| crystal | system | method | remark | result |
|---|---|---|---|---|
| (101) α-cristobalite SiO2 bearing 4.9 OCH3 groups per nm² | etch step (*O)3Si(OCH3) + H2O(g) → (*O)2Si(OCH3)(OH) + *OH (H2O breaking the Si-O back bond), computational cell spanning 1.63 nm² in the surface plane | r2SCAN+rVV10 | charges from the smooth valence density | sum of the Bader charges of the atoms from the gas phase at the TS -0.07 e; combined Bader charge of the atoms originally in the gas phase, with the products still adsorbed -0.11 e |
| m-HfO2 | Si_Hf–Li_i complex, charge 0, spin 1/2, about C1 symmetry, nucleus: O with 1 Si at 1.64 Å and 2 Hf at 2.10 to 2.18 Å, 1.64 Å from the atom with the most spin | HSE06 hybrid DFT | this charge is never the stable one | isotropic part of the ¹⁷O hyperfine tensor -41.2 MHz; axial component of the ¹⁷O hyperfine tensor, (A∥ − A_iso)/2 -9.50 MHz; electric quadrupole interaction constant eQV_zz/h of O-17 -2.88 MHz; ηQ 0.67; Voronoi spin population of the atom 0.053 electrons; net s-electron spin within the atom's projector augmented-wave sphere 0.005 electrons |